[RPBE//rev-vdW-DF2] the reaction Mo(PF2)2(PF3)* → Mo(PF2)(PF3)* + PF2* on Mo(110) (remark: this method puts whole depositions too far uphill; a ligand is bound by another atom than usual): surface reaction energy ΔE, each adsorbate in its own cell = -0.21 eV